Calculated properties

Q: What does PET-OMat-S (machine-learned potential) give for Zr3S2Se2Te2 (space group P3m1) (P3m1 order with 18% unlike pairs) (remark: doubtful: it includes the strain energy of another functional's geometry)?
A: The energy measured from that of the P3m1 ordering with an unlike-pair fraction of 16% is -17.31 meV per atom.